First-principles data

BuNH2 adsorbed on bare RuO2(110), coverage 0.85 per nm², intact by r2SCAN+rVV10 (remark: the slab's magnetism is unchecked; the slab's magnetism is probably much exaggerated) -> deformation energy of the substrate 0.14 eV, adsorbate deformation energy 0.20 eV, interaction energy of the deformed adsorbate and surface -2.98 eV, adsorption energy contribution from nonlocal vdW correlation -0.58 eV
RuAl (Pm-3m), step along [010] on the Al-ended (100) surface, unreconstructed, one layer high, from the vicinal (401) surface with terraces 11.9 Å wide, lowest-energy edge termination in PBEsol at midway chemical potentials, whose least coordinated atom is Al with 6 neighbours, with 0.5 more Al atoms per period than the crystal and its terraces would have by RPBE on rescaled PBEsol geometries (remark: such dipoles came out smaller than the few measured ones) -> step dipole moment per repeat unit (positive when it reduces the work function) -0.473 D
silicon (100) surface in the 2×1 reconstruction with one hydrogen atom bonded to each dimer atom, C atom (in C5H13AlO; bonded to H, O and 2 C) of reacted AlMe2(OiPr) (inserted into a surface Si-Si bond), coverage 0.85 per nm² by r2SCAN ΔSCF on r2SCAN+rVV10 geometries (remark: its lab check passed, but had no case like this; other products may be lower; less sure, as electrons probably drifted into a level that the hole pulls down) -> C 1s binding energy (referenced to the vacuum level of the adsorbate-free surface, calibrated to one measured line) 291.82 eV
reaction MoBr* → Mo* + Br* on Si-terminated tetragonal MoSi2(112) precovered with 7.3 Si per nm², 1.24 nm² cell by harmonic transition-state theory on r2SCAN+rVV10//rev-vdW-DF2 (remark: the same calculation in rev-vdW-DF2 missed its lab check on clean surfaces' barriers; the surface itself rearranges; the layer rearranges into a lower form than its reference; the search may have missed a lower arrangement of the layer; only an estimate, as no saddle converged) -> log10(k_rev/s⁻¹) at 300 °C, per site at unit coverages 8.8
(111) face of TiN with a complete NH adlayer in the bulk-continuation nitrogen sites, reaction N-H* + MoO2Cl2 → N-MoO2Cl* + HCl, 0.93 nm² cell by optB88-vdW//r2SCAN+rVV10 (remark: r2SCAN+rVV10 missed its lab check on barriers) -> transition-state energy relative to the separated reactants 0.18 eV
the gas-phase reaction [ZnMe(OH)]2 → 2 ZnMe(OH) by a collision-limit estimate on CCSD(T)//PBE0-D3(BJ) (remark: not checked against measurements) -> log10 of the upper limit to the high-pressure-limit rate constant (s⁻¹) at 200 °C 1.2, log10 of the upper limit to the high-pressure-limit rate constant (s⁻¹) at 300 °C 4.1, log10 of the upper limit to the high-pressure-limit rate constant (s⁻¹) at 400 °C 6.2
gas-phase ligand substitution of the iridium acetylacetonate complex Ir(acac)(CO)2 with BCl3 yielding IrCl(CO)2 and BCl2OC(CH3)(CHC(CH3)(O)), acac: acetylacetonate by PBE0-D3(BJ)//ωB97X-D3(BJ) (remark: not checked against measurements) -> enthalpy of the singlet transition state for step 2 of 2 relative to the separated reactants at 298 K -11.9 kJ/mol
H interstitial in 10:1:1 (In:Ga:Zn) amorphous In-Ga-Zn oxide, charge -1, as a hydroxyl whose O is bonded to In at 2.20 Å, Zn at 2.30 Å, In at 2.37 Å, with the next O 2.02 Å from H by r²SCAN (remark: a learned potential made the glass; this method's wavenumbers just missed their lab check) -> ν_O-H (harmonic) 3527 cm⁻¹, length of the O–H bond 0.976 Å, Bader atomic charge of H 0.59 e
anatase (titanium dioxide), In_Ti by DD-RSH-CAM (remark: this charge state isn't settled) -> dNN(In–O) at q = -1 2.08 Å, magnitude of the In displacement from its lattice site for defect charge -1 0.00 Å
α-cristobalite SiO2(101) with 4.9 single silanols per nm², C atom (in C2H8NSi; bonded to 3 H and N; one of 2 alike) of the adsorbed product of the step O-SiH(NMe2)2* → O-SiH2(NMe2)* + MeN=CH2 (earlier: SiH(NMe2)3 binds at O-H and loses NMe2 as HNMe2), coverage 0.61 per nm² by r2SCAN on r2SCAN+rVV10 geometries (remark: the product may have lower forms) -> ground-state q_Bader(C) 0.28 e, C Bader charge (core-hole state, incl. hole charge) -0.78 e, adsorbate Bader electron gain in the core-hole state (overstates charge transfer) 0.08, spread of initial-state C 1s binding-energy shifts over like sites (maximum minus minimum) 0.29 eV
Rh_4 on θ-TaN(0001) terminated by 1 ML NH at the next N sites by GGA-PBEsol (remark: an idealized termination; the same calculation in r2SCAN+rVV10 missed its lab check; reactions weren't searched for, so a lower one may exist) -> energy of a surface-bond-breaking form relative to the ground-state intact form -2.08 eV
Bi-for-B substitution in a suspended h-BN monolayer by rev-vdW-DF2 -> favoured charge state q for EF in the middle of the gap 0.00 e
the reaction CH3NC(CH3)(O)NCH3* → CH3NC(CH3)(O)NCH2* + H* on Co(0001) by RPBE//rev-vdW-DF2 (remark: not checked against measurements) -> ΔrE for separately adsorbed species 0.02 eV
H interstitial in 3:1:1 (In:Ga:Zn) amorphous In-Ga-Zn oxide, 168-atom sample no. 5 by r²SCAN (remark: a learned potential made the glass; not checked against measurements; the RPA puts such levels lower in energy) -> level depth EC − ε(+1/-1) with each charge at its own most stable site (charge -1 limited to the hydride form) -1.12 eV, trap depth below EC of the (+1/-1) level, with the energetically preferred site taken for each charge -0.73 eV
vitreous Si3N4, reaction Si-N + NH3 → Si-NH2 + H-N of one molecule with one Si-N bond, at one 1.74 Å bond picked as typical, with the attacked Si bonded to 4 N, and the leaving N to 3 Si at angles of 118° and 124° to the bond by r2SCAN+rVV10 (remark: this method missed its lab check on reaction energies; a learned potential made the glass; other bonds change too; the attacked bond doesn't fully break) -> energy change on reaction, starting from the free gas and the gas-free glass (negative when favoured) 2.50 eV
dissociative attachment process e + BrF3 → F⁻ + BrF2 in the gas phase by CCSD(T)//ωB97X-D3(BJ) (remark: not checked against measurements) -> minimum energy thermochemically required for the reaction at 0 K -0.95 eV
amorphous InGaZnO4 surface at a coverage of 6.9 OH per nm², C atom (in C2H6Al; bonded to 3 H and Al; one of 2 alike) of reacted AlMe3 (split into C2H6Al (on O) and CH3 (on Ga)), coverage 0.86 per nm² by PBEsol ΔSCF on r2SCAN+rVV10 geometries (remark: not checked against measurements; one small patch, and a learned potential made the glass; the surface is metastable, as it has a lower form; other products may be lower) -> C 1s CLS (reference: C bonded to 3 H and Al in TMAl gas) -1.30 eV
breakdown of SiCl2N(CH3)2 already adsorbed on Co/Si-terminated CoSi(100) into N(CH3)2* and SiCl2* by harmonic transition-state theory on rev-vdW-DF2 (remark: this method missed its lab check on barriers) -> log10(kf/s⁻¹) at 200 °C 5.0, log10(kf/s⁻¹) at 300 °C 6.5, log10(kf/s⁻¹) at 400 °C 7.6, log10(k_rev/s⁻¹) at 300 °C, per site at unit coverages 9.7
Al in place of one Pt atom 2.3 Å below the Pt(111) surface by RPBE on rescaled rev-vdW-DF2 geometries (remark: the same calculation in rev-vdW-DF2 missed its lab check on pure metals) -> reaction energy ΔE for host + Al(s) → Al-substituted host + Pt(s) -2.99 eV, energy of the impurity at this site relative to the same kind of site 4.6 Å deep (negative means more stable here) -0.14 eV
Si dangling bond back-bonded to three Si atoms near the HfSiO4/Si(001) interface, 0.7 Å into the Si from interface 1, the upper (001) face of Si against HfSiO4 by HSE (remark: one site in one model; this method failed its lab check) -> effective U for charge state 0 0.82 eV
Ga_ad on free-standing ML GaTe by dielectric-dependent range-separated hybrid r2SCAN -> favoured charge state q for EF in the middle of the gap 1 e, maximum stable defect charge q_max 1 e, lowest stable charge state -1 e
a regular Si-O bond near the interface of SiO2 on Si0.5Ge0.5(001) strained to Si, 0.6 Å into the Si0.5Ge0.5 from interface 1, total charge 0, reaction: Si-O + H2 → Si-H + H-O by r2SCAN + harmonic transition-state theory (remark: one path at one site in one model; only H's modes are counted; no tunnelling; not checked against measurements) -> deuterium kinetic isotope effect (kH/kD) for the backward reaction at 125 °C 4.3, deuterium kinetic isotope effect (kH/kD) for the backward reaction at 400 °C 2.6
N-decorated asymmetric Σ75 (3 -4 0)/(2 -11 10) grain boundary (52.2°) in bcc Mo, lowest arrangement found, 1.34 solute atoms per nm² by r²SCAN (remark: not checked against measurements) -> segregation energy from its most stable site in bulk Mo, mean per solute atom (negative if bound) -2.13 eV
Si36N22C28H54 model of a-SiCN:H at 39 at% H, one N2 molecule, at one cell's lowest site, centred 2.17 Å from the nearest atom of the undisturbed glass, closest contact N to H 2.57 Å by PBE0-D3(BJ) on r2SCAN+rVV10 geometries (remark: not checked against measurements; the glass is a bond-switching model) -> E(host + dissolved gas) − E(host) − E(free gas) -0.14 eV